S₄SnZr (space group P2/m, #10), 2D sheet, N = 2 layers by rev-vdW-DF2 -> ionization potential 6.73 eV
MoSe₂Te₂W (space group Pm, #6), 2D sheet, N = 2 layers by HSE06 (remark: doubtful) -> ionization potential 5.24 eV
R8 germanium(101̄0) surface, slab thickness 6.4 Å, H-passivated by PBEsol -> ionization potential 4.80 eV
Ruddlesden-Popper Ba2SnO4 (space group I4/mmm), (001) surface, 6.6 Å film by PW91 -> ionization potential 3.64 eV